Co4Cu (P-6m2)
functional: EAM (force field)
bulk modulus: 169 GPa

Sc3Ir2Co (#164), (10-10)-oriented surface, film 11.6 angstroms in thickness
functional: r2SCAN
remark: doubtful
E_surf: 2.1 J/m2

Cd4Hg3S5Se2 (#8), chlorine-on-selenium substitution (next to 3 Cd and 1 Hg), 1 out of 6
functional: HSE06
theoretical largest eigenvalue gap in the neighborhood of the Fermi level: 0.242 eV
theoretical gap between the highest occupied and lowest unoccupied levels: 0.000 eV

TaCu3 (#123), nickel-on-copper substitution (13-fold site), 1 out of 24
functional: OFR2
DOS within ~0.4 eV of E_F: 0.596 states/eV per atom

Y2CoSi2 (#12), (010)-oriented surface, film 4.1 angstroms in thickness
functional: HSE06
DOS within ~0.2 eV of E_F: 0.389 states/eV per atom
spin polarisation near the Fermi level: -21.76 %
highest spin magnetic moment among all atomic sites: 1.768 μ_B

Ba2NiSbO6 (#139), strontium-on-barium substitution, 1 out of 6
functional: r2SCAN
DOS within ~0.4 eV of E_F: 0.174 states/eV per atom

Y2IrGa3 (#194), (10-10)-oriented surface, film 4.7 angstroms in thickness
functional: HSE06
DOS within ~0.2 eV of E_F: 0.514 states/eV per atom

IrCo3Te8 (C2/m), sheet, 2 layers
functional: MS-PBEl
theoretical VBM–CBM gap: 0.0 eV

BaRh6Si4 (#187)
functional: r2SCAN
unit-cell edge length a: 7.104 Å
unit-cell edge length c: 3.800 Å

Fe4Pt4Ni (I4/mmm)
functional: PBEsol
remark: without LO-TO splitting
maximum zone-center phonon frequency (no LO-TO splitting): 237 cm^-1

AgCu4 (#123), (101)-oriented surface, film 10.6 angstroms in thickness
functional: BEEF-vdW
remark: doubtful: it includes the strain energy of another functional's geometry
E_surf: 1.2 J/m2

ilmenite NiTiO3 (R-3), Ru substituting for Ni, 1 in 8
functional: r2SCAN
remark: not the ground state
unit-cell edge length a: 5.045 Å
unit-cell edge length c: 13.68 Å
average bond length at the dopant site (6 nearest neighbors): 2.078 Å
relative change in volume per atom: 0.483 %